Formula & Symmetry & System & Theory & Mean distance to the nearest neighbour [Å] & Distance between the film's outermost nuclei [Å] & Shortest distance between two atoms [Å] \\
\hline
monoclinic Zr2Te & C2/m, no. 12 & (100) facet, 22.8 Å film & r2SCAN & 2.954 & 20.73 & 2.888 \\
tetragonal NiFe2As & I-4, no. 82 & (110) facet, 12.9 Å film & PBEsol & 2.304 & 11.14 & 2.244 \\
hexagonal Al5PdY3 & P-62m, no. 189 & (10-10) facet, 12.1 Å film & r2SCAN & 2.775 & 10.86 & 2.689 \\
tetragonal Zn2CdSSe2 & I-4m2, no. 119 & (100) facet, 6.0 Å film & HSE06 & 2.412 & 4.505 & 2.309 \\